Calculations on the etch step (*NH)SiF3 + HF(g) → *NH2 + SiF4(g) (HF breaking the last Si-N back bond) on α-cristobalite SiO₂(101) surface with 4.9 single silanols/nm² (1.63 nm² cell) with r²SCAN+rVV10 (remark: the reference surface relaxed to a lower form) yield a length of the new N-H bond in the product of 1.01 Å.

Calculations on the gas-phase activation of PH₃ by Rh(Me-amd)(CO)₂ to give the oxidative addition product RhH(Me-amd)(PH₂)(CO)₂ (Me-amd: N,N'-dimethylacetamidinate) with PBE0-D3(BJ)//ωB97X-D3(BJ) (remark: the same calculation in ωB97M-V missed its lab check on transition metals' reaction enthalpies) yield a reaction enthalpy at 298 K of 7.9 kJ/mol.

Calculations on an O atom (neighbours Zn at 1.98 Å (which has 4 O), Zn at 2.06 Å (5 O), In at 2.10 Å (5 O), In at 2.16 Å (5 O)) in reduced-density amorphous InGaZnO₄ (ρ = 4.75 g cm⁻³) (defect-free, quenched sample 6, 1 eV broadening, energy scale calibrated to ZnO's measured peak) with r²SCAN with half a core hole (remark: such values missed their lab check; a learned potential made the glass) yield an onset of the O K-edge absorption (where the cross-section reaches 0.25 Mb) of 531.49 eV, a centroid of the O K-edge absorption (over 528 to 548 eV) of 539.03 eV, a peak energy of the O K-edge absorption (1st of 3 peaks) of 533.6 eV, a peak energy of the O K-edge absorption (2nd of 3 peaks) of 537.0 eV and a peak energy of the O K-edge absorption (3rd of 3 peaks) of 542.3 eV.

With PBEsol on HSE06 geometries, we obtain for the complex formed by P at the Si position and vanadium at the Si position in 4H-SiC (4H polytype, charge +1, spin 1/2, on the quasi-cubic site of Si and the quasi-cubic site of Si, about C1 symmetry, nucleus: V with 4 C at 1.95 to 2.00 Å, part of the defect and with the most spin) (remark: not checked against measurements) a quadrupole coupling eQVzz/h of ⁵¹V of -5.11 MHz.

Calculations on an O atom (bonded to 1 Si at 1.60 Å and 1 Al at 1.72 Å with an angle of 123°; bonded to the added Al; 4.2 Å into the amorphous SiO2 from the electrode's outer plane) at Al on Si's site (3.0 Å into the amorphous SiO2 from the electrode's outer plane) in a stack of W(110)/a-SiO₂/W(110) stack with 1.8 extra O atoms per nm² with LAK ΔSCF on r²SCAN geometries (remark: atoms' shifts narrowly missed their lab check; one small model of the interface; the stack has a lower, rebuilt form; includes a wider rearrangement of the stack; the oxide's binding energies are probably too high) yield a core-level O 1s binding energy (from the Fermi level, calibrated to one measured line) of 531.38 eV.

With DFT-r2SCAN, we obtain for a Zn atom (bonded to 4 O; 2.45 Å from the defect) at interstitial H (charge +1; as a hydroxyl; nearest metals Zn at 2.4 Å, Zn at 2.5 Å, In at 2.6 Å, In at 2.7 Å and In at 2.7 Å) in amorphous In-Zn-O with In:Zn = 1:3 (remark: not checked against measurements; a learned potential made the glass; without the cell's charged background, about 0.2 eV higher per unit of positive charge; with the core hole its sign may differ) an initial-state Zn 1s binding-energy shift (relative to its element's mean in the defect-free film) of 0.02 eV and an initial-state Zn 1s binding-energy shift (relative to the same atom without the defect) of 0.15 eV.

With r²SCAN+rVV10, we obtain for (B, Ta) co-doped rutile TiO₂ with 1 B and 1 Ta on Ti sites in 16 formula units (lowest arrangement found, stress-free, space group P1) (remark: not checked against measurements; the rutile cell can't hold a distortion that may lower it) an effective coordination number of Ta of 5.7, a largest displacement of Ta from its ideal site of 0.14 Å, a mean bond length of B of 1.387 Å, a shortest bond of B of 1.377 Å, an effective coordination number of B of 3 and a largest displacement of B from its ideal site of 1.15 Å.

With HSE06 on r²SCAN geometries, we obtain for an O atom (bonded to 1 In, 1 Ga and 2 Zn; 2.84 Å from the defect) at an O vacancy with one H 2.1 Å away (charge -1; as H on metal; the missing O was bonded to 2 Ga and 1 Zn; the metals nearest to the vacant site are Ga at 1.4 Å, Ga at 1.4 Å, Zn at 2.1 Å, In at 3.1 Å and Zn at 3.1 Å) in amorphous In-Ga-Zn oxide (In:Ga:Zn = 1:1:2) (remark: such values missed their lab check; a learned potential made the glass; metals trap two of the electrons, and in HSE06 such forms are almost never as stable as charge +1) a quadrupole coupling C_Q of ¹⁷O of -3.17 MHz.

Calculations on Pd in an interstitial position (Pdᵢ) in monoclinic BiSbTe₃ in P2/m, #10 (an ordered alloy, with the pure elements as reservoirs) with DFT-HSE06 (remark: an unsure finite-size correction; a lower state may be missing; a hybrid suits this metal reservoir poorly; not checked against measurements) yield a formation energy with Fermi level in mid gap of -0.19 eV, a most stable charge with Fermi level in mid gap of 0.00 e and a formation energy with Fermi level at valence band top (charge 0) of -0.19 eV.

With HSE06 on r²SCAN geometries, we obtain for an O atom (bonded to 2 In and 2 Zn; 2.98 Å from the defect) at an O vacancy holding two H (charge +2; as one H on metal and a hydroxyl; the missing O was bonded to 2 In and 2 Zn; nearest metals In at 1.9 Å, Zn at 2.1 Å, Zn at 2.2 Å, Ga at 3.1 Å and In at 3.2 Å) in amorphous mixed oxide of indium, gallium and zinc in the atomic proportions 1:1:4 (remark: such values missed their lab check; a learned potential made the glass) a quadrupole coupling C_Q of ¹⁷O of -3.75 MHz.

With PW6B95-D3(BJ)//ωB97X-D3(BJ), we obtain for an intermediate complex in the ligand exchange ScCl₃ + In(CH₃)₃ → Sc(CH₃)Cl₂ + In(CH₃)₂Cl in the gas phase (singlet, with both the old and the new bonds) (remark: not checked against measurements) an enthalpy at 298 K relative to the separated reactants of -128.4 kJ/mol.

With RPBE//r²SCAN+rVV10, we obtain for the reaction 1/2 F2(g) → F(surface) on F-covered Rh(111) at a coverage of 16.1 F atoms/nm², starting from the clean surface (0.75 nm² cell) (remark: r2SCAN+rVV10 missed its lab check; a rebuilt layer, which a real surface needn't reach; r2SCAN+rVV10's magnetism here may be an artefact) a mean reaction energy (from zero up to this coverage) of -1.84 eV and a mean reaction energy (from 12.1 per nm² up to this coverage) of -1.51 eV.

Calculations on interstitial oxygen in amorphous indium gallium zinc oxide (In:Ga:Zn = 1:3:6) (mean over sites) with DD-PBE0 (remark: a learned potential made the glass; not checked against measurements; it may sooner change its charge at most sites; a lower hop is often missed) yield a lowest single-hop barrier (charge 0, the O-O bond passes to another pair of O) of 1.54 eV.

With DFT-r2SCAN, we obtain for an O atom (bonded to 4 Zn; 2.87 Å from the defect) at an O vacancy (charge 0; the missing O was bonded to 4 Zn; nearest metals Zn at 1.4 Å, Zn at 1.4 Å, Zn at 1.7 Å, Zn at 3.1 Å and Zn at 3.4 Å) in amorphous Ga-Zn-O with Ga:Zn = 1:2 (remark: not checked against measurements; a learned potential made the glass; with the core hole its sign may differ) an initial-state O 1s binding-energy shift (relative to its element's mean in the defect-free film) of -0.47 eV and an initial-state O 1s binding-energy shift (relative to the same atom without the defect) of -0.06 eV.

Calculations on Li interstitial at the P core of the perfect 60° dislocation in cubic InP in F4̄3m, #216 (Burgers vector 1/2⟨110⟩, line along ⟨110⟩, glide plane (111), core structure: glide set, with a 5/7 ring and a single period, one defect per 16.7 Å of line) with HSE06 on r²SCAN geometries (remark: the same calculation in r2SCAN missed its lab check in Si; includes the potential of a charged line, which depends on the cell) yield a binding energy to the dislocation (positive if they attract, charge +1) of 0.53 eV.

With DFT-HSE06, we obtain for a vacancy on the Ti sublattice (VTi) in anatase TiO₂ in I4₁/amd, #141 (net spin 1 μB at charge -3 and 0 μB at charge -4) (remark: one charge is never the lowest (negative U); the host also self-traps holes; such energies were too low in their lab check) a vertical photoionization energy (hole release from charge -3) of 2.79 eV.